DFT results

Compound, Symmetry, Case, Functional, Remark, Surface energy σ [J/m^2], observed
Ga2Al2NP3, No. 156, "(11-20) face, 3.7 Å thick", SevenNet-l3i5+D3(BJ) (machine-learned potential), -, 0.62, -
SiC, No. 38, "(010) face, 9.4 Å thick", HISS, doubtful: it includes the strain energy of another functional's geometry, 2.94, SiC (phase not stated): mean surface energy = 2.8 J/m² (ceramic)
ScPt2Zn2Ga2, R-3m, "(0001) surface, 6.9 Å film", r²SCAN+SOC, doubtful: it includes the strain energy of another functional's geometry, 1.28, -
ScRhCuSi2, I-4m2, "(100) surface, 3.8 Å film", AM05, doubtful: it includes the strain energy of another functional's geometry, 1.92, -
Cu8P, I4/mmm, "(100) surface, 11.3 Å film", vdW-DF2, doubtful: it includes the strain energy of another functional's geometry, 1.07, -
monoclinic AlNbO4, No. 12, "(110) face, 7.2 Å thick", PBEsol, -, 0.81, -
RbK2SnSb3, No. 8, "(010) face, 10.8 Å thick", PBEsol, -, 0.35, -
Co4Pt3, No. 139, "(100) face, 5.3 Å thick", r²SCAN, "doubtful: the cells may differ in a second way, such as a distortion that only some of them made, so their differences needn't come from the stated change", 1.91, -
RhCu3, No. 139, "(100) face, 7.3 Å thick", LDA, doubtful: it includes the strain energy of another functional's geometry, 2.21, -
Y2PdAs2, No. 186, "(10-10) face, 14.7 Å thick", PBEsol, -, 1.65, -
Ti2Nb3N5, No. 139, "(110) face, 8.6 Å thick", HSEsol, doubtful: it includes the strain energy of another functional's geometry, 1.50, -
Ga3NPAs, No. 44, "(100) face, 7.4 Å thick", PET-OMAD-S+D3(BJ) (machine-learned potential), -, 1.02, -
SrNiCu2, No. 160, "(11-20) face, 10.3 Å thick", MS1, doubtful: it includes the strain energy of another functional's geometry, 1.10, -
MoRh4, I4/m, "(110) surface, 4.3 Å film", optB86b-vdW, doubtful: it includes the strain energy of another functional's geometry, 3.07, -
Fe2CoNi4, No. 139, "(110) face, 5.2 Å thick", MACE-MPA-0 (machine-learned potential), -, 2.48, -
Pb5SnTe6, C2/m, "(010) surface, 20.4 Å film", BEEF-vdW, doubtful: it includes the strain energy of another functional's geometry, 0.33, -